Within SevenNet-0 (machine-learned potential), CuHg2GaS4 [I-4] is found to have an elastic constant C44 of 26.12 GPa and a ν_H of 0.358. B5N4P [I-4m2, No. 119] was studied in PET-OMAD-S (machine-learned potential), where its elastic constant C44 equals 362.3 GPa, its ν_H equals 0.142 and its hardness (Vickers, empirical estimate) equals 42.91 GPa. FePt3Ni3 [R3m] was studied in PET-OMat-S (machine-learned potential), where its elastic constant C44 equals 64.33 GPa, its ν_H equals 0.327, its isotropic aggregate V_P equals 4.663 km/s, its v_t (polycrystal) equals 2.364 km/s and its θ_D from elastic constants equals 332.7 K. Within DFT-PBEsol, KTlCl4 [I41/a, No. 88] is found to have an elastic constant C44 of 4.84 GPa, a ν_H of 0.326, an isotropic aggregate V_P of 2.378 km/s, a v_t (polycrystal) of 1.207 km/s and a θ_D from elastic constants of 129.5 K. Ta2Nb2CrN5 [I4mm, No. 107] was studied in MACE-MPA-0 (machine-learned potential) (remark: not the ground state), where its elastic constant C44 equals 42.03 GPa, its ν_H equals 0.372, its isotropic aggregate V_P equals 6.118 km/s, its v_t (polycrystal) equals 2.759 km/s and its θ_D from elastic constants equals 421.6 K. Within PET-OMAD-S (machine-learned potential), Ga4AlP4As [I-4m2] is found to have an elastic constant C44 of 56.61 GPa, a ν_H of 0.261, a hardness (Vickers, empirical estimate) of 6.535 GPa, an isotropic aggregate V_P of 5.743 km/s, a v_t (polycrystal) of 3.267 km/s and a θ_D from elastic constants of 394.0 K. Sc2In3AlN6 [P31m, No. 157] was studied in MACE-MPA-0 (machine-learned potential), where its elastic constant C44 equals 51.25 GPa and its ν_H equals 0.316. WPt5Zn4 [P4/mmm, No. 123] was studied in PET-OMat-S (machine-learned potential), where its elastic constant C44 equals 79.00 GPa, its ν_H equals 0.332, its isotropic aggregate V_P equals 4.171 km/s, its v_t (polycrystal) equals 2.091 km/s and its θ_D from elastic constants equals 284.1 K. Mg3Y3CuGe2 [P-62m, No. 189] was studied in DFT-PBEsol, where its elastic constant C44 equals 73.82 GPa, its ν_H equals 0.209, its isotropic aggregate V_P equals 5.430 km/s, its v_t (polycrystal) equals 3.295 km/s and its θ_D from elastic constants equals 393.4 K. Dy3PdIn5 [P-62m, No. 189] was studied in MACE-MPA-0 (machine-learned potential), where its elastic constant C44 equals 49.39 GPa, its maximum zone-centre phonon frequency ω_max of the modelled cell equals 145.5 cm-1, its ν_H equals 0.264, its isotropic aggregate V_P equals 3.482 km/s, its v_t (polycrystal) equals 1.973 km/s and its θ_D from elastic constants equals 224.7 K. Within PET-OMAD-S (machine-learned potential), Nb5W4Mo [P4/mmm, No. 123] is found to have an elastic constant C44 of 55.95 GPa, a ν_H of 0.368, an isotropic aggregate V_P of 4.763 km/s, a v_t (polycrystal) of 2.177 km/s and a θ_D from elastic constants of 287.1 K. Pb6SnS7 [R-3, No. 148] was studied in MACE-MPA-0 (machine-learned potential), where its elastic constant C44 equals 36.48 GPa and its ν_H equals 0.291. Within SevenNet-l3i5 (machine-learned potential), Hf2TiVN4 [R-3m, No. 166] is found to have an elastic constant C44 of 121.8 GPa, a ν_H of 0.321, an isotropic aggregate V_P of 6.215 km/s, a v_t (polycrystal) of 3.189 km/s and a θ_D from elastic constants of 486.8 K. Within MACE-MPA-0 (machine-learned potential), YCo2BGe [I4mm, No. 107] is found to have an elastic constant C44 of 82.26 GPa, a ν_H of 0.249, an isotropic aggregate V_P of 5.501 km/s, a v_t (polycrystal) of 3.181 km/s and a θ_D from elastic constants of 439.1 K. Within MACE-MPA-0 (machine-learned potential), MgPtGa3 [I4mm, No. 107] is found to have an elastic constant C44 of 22.68 GPa, a ν_H of 0.374, an isotropic aggregate V_P of 3.571 km/s, a v_t (polycrystal) of 1.603 km/s and a θ_D from elastic constants of 204.7 K. Within MACE-MPA-0 (machine-learned potential), Zr3CoAl3Sn2 [P-62m, No. 189] is found to have an elastic constant C44 of 80.34 GPa, a ν_H of 0.278, an isotropic aggregate V_P of 5.155 km/s, a v_t (polycrystal) of 2.861 km/s and a θ_D from elastic constants of 355.9 K.